Ti₃Nb₃Au (P1̄, triclinic); r2SCAN meta-GGA; free-carrier plasma frequency 2.43 eV; square root of the mean-square Fermi velocity 1.96 ×10⁵ m/s; product of electrical resistivity ρ and carrier mean free path λ 17.9 ×10⁻¹⁶ Ω m²; minimum plasma frequency 2.14 eV; maximum plasma frequency 2.75 eV; resistivity × MFP along the best axis 14.5 ×10⁻¹⁶ Ω m²
YScC (C2/m, monoclinic); r2SCAN+rVV10; free-carrier plasma frequency 2.29 eV; square root of the mean-square Fermi velocity 2.98 ×10⁵ m/s; product of electrical resistivity ρ and carrier mean free path λ 28.7 ×10⁻¹⁶ Ω m²; minimum plasma frequency 1.39 eV; maximum plasma frequency 2.75 eV; resistivity × MFP along the best axis 19.9 ×10⁻¹⁶ Ω m²